formula, system, theory, remark, result
clean TiN(100), "reaction [C2H5S2]* + Ru(EtCp)2 → EtCp* + [C2H5S2]Ru(EtCp)* (Ru(EtCp)2 = bis(ethylcyclopentadienyl)ruthenium) at a full inhibitor layer of 1,2-ethanedithiol (bound by ethanedithiol → C2H5S2* + ½ H2; 3.4 per nm²), less one molecule per cell,, 1.78 nm² surface unit cell", r2SCAN+rVV10, not checked against measurements; an unconfirmed saddle; other bonds change too; the reference layer relaxed to a lower form, transition-state energy relative to the separated reactants 1.05 eV; activation barrier from the adsorbed state 2.30 eV
bare c-TaN(100) (distorted), "reaction MoO2Cl2 → MoO2Cl* + Cl* at a full inhibitor layer of aniline (bound by aniline → C6H6N* + ½ H2; 3.9 per nm²), less one molecule per cell,, 1.54 nm² surface unit cell", rev-vdW-DF2//r2SCAN+rVV10, "not checked against measurements; from a constrained structure, not a true saddle; its electronic state is in doubt; the ideal slab's distortion is peculiar to this cell", "transition-state energy relative to the separated reactants -4.43 eV; activation barrier from the adsorbed state 0.70 eV; ETS(inhibited) − ETS(uninhibited), each at its best site 0.48 eV"
amorphous HfO2 with 6.7 OH/nm², "reaction HfCl4 → HfCl3* + Cl* at a full inhibitor layer of FC6H4NH2 (bound by FC6H4NH2 + OH* → C6H5NF* + H2O; 3.3 per nm²), less one molecule per cell,, 1.19 nm² surface unit cell", rev-vdW-DF2//r2SCAN+rVV10, not checked against measurements; one patch of a glass that a learned potential made, "transition-state energy relative to the separated reactants -1.16 eV; activation barrier from the adsorbed state 1.18 eV; ETS(inhibited) − ETS(uninhibited), each at its best site 0.61 eV; reaction energy from the separated reactants to the adsorbed products -1.41 eV"
clean Pt(111) surface, "reaction [C4H7O]* + MoCl5 → Cl* + [C4H7O]MoCl4* at a full inhibitor layer of butanal (bound by butanal → C4H7O* + ½ H2; 5.4 per nm²), 1.67 nm² surface unit cell", r2SCAN+rVV10, not checked against measurements; an unconfirmed saddle; the reference layer relaxed to a lower form, transition-state energy relative to the separated reactants 0.53 eV
"Mo(110), with half a layer of O in threefold hollows (2×1)", "reaction MoO2Cl2 → MoO2Cl* + Cl* at a full inhibitor layer of (dimethylamino)trimethylsilane (bound by SiMe3(NMe2) → SiC3H9* + C2H6N*; 1.1 per nm²), 1.82 nm² cell", rev-vdW-DF2//r2SCAN+rVV10, "not checked against measurements; from a constrained structure, not a true saddle; the inhibitors move aside, over an unknown barrier", "transition-state energy relative to the separated reactants -1.94 eV; activation barrier from the adsorbed state 0.15 eV; ETS(inhibited) − ETS(uninhibited), each at its best site -0.24 eV"
bare Cu(111), "reaction HfCp(OMe)3 → Hf(C5H5)(OMe)2* + OMe* (HfCp(OMe)3 = (cyclopentadienyl)trimethoxohafnium) at a full inhibitor layer of butanethiol (bound by BuSH → C4H9S* + ½ H2; 6.1 per nm²), 1.48 nm² cell", optB88-vdW//r2SCAN+rVV10, "not checked against measurements; a surface atom is drawn up, over an unknown barrier; from a constrained structure, not a true saddle", "transition-state energy relative to the separated reactants 3.14 eV; activation barrier from the adsorbed state 3.76 eV; ETS(inhibited) − ETS(uninhibited), each at its best site 3.51 eV"
clean W(110) surface, "reaction SiH3(NSi2H6) → SiH3* + NSi2H6* at a full inhibitor layer of aniline (bound by aniline → C6H6N* + ½ H2; 2.7 per nm²), 1.48 nm² surface unit cell", rev-vdW-DF2//r2SCAN+rVV10, not checked against measurements; an unconfirmed saddle; other bonds change too; the true top may be higher, "transition-state energy relative to the separated reactants -0.80 eV; ETS(inhibited) − ETS(uninhibited), each at its best site 4.65 eV"
amorphous SiO2 with 4.1 OH/nm², "reaction O-H* + Ir(acac)3 → O-Ir(acac)2* + Hacac (Ir(acac)3 = tris(acetylacetonato)iridium) at a full inhibitor layer of (dimethylamino)trimethylsilane (bound by SiMe3(NMe2) + H* → SiC3H9* + C2H7N; 2.8 per nm²), less one molecule per cell,, 1.45 nm² surface unit cell", ωB97M-V//r2SCAN+rVV10, "not checked against measurements; from a constrained structure, not a true saddle; one patch of a glass that a learned potential made; the slab has a lower form; the top may be a constrained point on the way into the layer", transition-state energy relative to the separated reactants 0.25 eV
"Cu2O(100) model of the Cu native oxide, with 5.6 bridging OH sites per nm²", "reaction Ru(cymene)(chd) → C16H21Ru* + H* (by C-H scission, and then H2O leaves to the gas, taking the surface's OH with it; Ru(cymene)(chd) = (1,3-cyclohexadiene)(p-cymene)ruthenium), 1.43 nm² surface unit cell", optB88-vdW//r2SCAN+rVV10, r2SCAN+rVV10 missed its lab check on barriers; a lower path may exist, transition-state energy relative to the separated reactants 0.27 eV
hydroxylated hexagonal La2O3(0001) (10.0 OH/nm²), "reaction O-H* + Hf(NMe2)4 → O-Hf(NMe2)3* + HNMe2 (Hf(NMe2)4 = tetrakis(dimethylamido)hafnium) at a full inhibitor layer of butanethiol (bound by BuSH + OH* → C4H9S* + H2O; 5.8 per nm²), less one molecule per cell,, 1.20 nm² surface unit cell", rev-vdW-DF2//r2SCAN+rVV10, "not checked against measurements; from a constrained structure, not a true saddle; the slab has a lower form; the surface has many forms, and lower ones may exist", "transition-state energy relative to the separated reactants 4.82 eV; activation barrier from the adsorbed state 5.45 eV; ETS(inhibited) − ETS(uninhibited), each at its best site 6.11 eV"
"non-crystalline RuO2 skin on Ru(0001) carrying 3.8 OH groups per nm² (native oxide of ruthenium, modelled)", "reaction [C5H7O2]* + Ru(tmm)(CO)3 → [C5H7O2]Ru(tmm)(CO)2* + CO (Ru(tmm)(CO)3 = tricarbonyl(trimethylenemethane)ruthenium) at a full inhibitor layer of acetylacetone (enol) (bound by Hacac + OH* → C5H7O2* + H2O; 2.5 per nm²), 1.57 nm² surface unit cell", rev-vdW-DF2//r2SCAN+rVV10, not checked against measurements; its electronic state is in doubt; one patch of a glass that a learned potential made, transition-state energy relative to the separated reactants 0.80 eV; activation barrier from the adsorbed state 1.63 eV; reaction energy from the separated reactants to the adsorbed products 0.41 eV; ΔE_rxn (separated reactants → separated products) 0.72 eV
bare Co(0001), "reaction HfCp2Cl2 → Hf(C5H5)2Cl* + Cl* (HfCp2Cl2 = dichlorobis(cyclopentadienyl)hafnium), 0.84 nm² cell", r2SCAN+rVV10, this method missed its lab check on barriers; a higher saddle may lie on the way; crowded by its periodic images, transition-state energy relative to the separated reactants -1.66 eV